Calculated properties

With r2SCAN, we obtain for Ti<sub>3</sub>Mo<sub>3</sub>B<sub>4</sub> (Amm2) a N_3d(E<sub>F</sub>) of Ti in states/(eV·Ti atom) of 0.52, a N_4d(E<sub>F</sub>) of Mo in states/(eV·Mo atom) of 0.40 and a N_2p(E<sub>F</sub>) of B in states/(eV·B atom) of 0.092.